Computed values

Within PBE0-D4//rev-vdW-DF2, the sublimation Al2(CH2SiMe3)4(dmae)2(s) → Al2(CH2SiMe3)4(dmae)2(g) (CH2SiMe3 has SMILES C[Si](C)(C)[CH2-]) (molecular solid, C2/c, 2 f.u. per primitive cell, assumed isostructural with the indium analogue) (remark: the same calculation in rev-vdW-DF2 missed its lab check on differences between like compounds) is found to have a static sublimation energy without vibrational contributions of 150.3 kJ/mol, an approximate solid-to-gas enthalpy change at 298 K (static energy change − 2RT) of 145.4 kJ/mol and a DFT-D4 dispersion term in the electronic sublimation energy of 173.5 kJ/mol.
solid Co(C17H23)2 (C17H23 has SMILES CC(C)(C)c1c[c-](C(C)(C)C)c2ccccc12) (P21/c molecular crystal with 4 formula units in the primitive unit cell) was studied in rev-vdW-DF2 (remark: this method missed its lab check on differences between like compounds; this functional's sublimation energies depend on the pseudopotentials), where its static sublimation energy without vibrational contributions equals 155.5 kJ/mol, its approximate solid-to-gas enthalpy change at 298 K (static energy change − 2RT) equals 150.6 kJ/mol, its E(unrelaxed isolated molecule) − E(crystal per molecule) equals 161.3 kJ/mol and its ΔE_intra (crystal conformation → relaxed gas-phase conformation) equals -5.8 kJ/mol.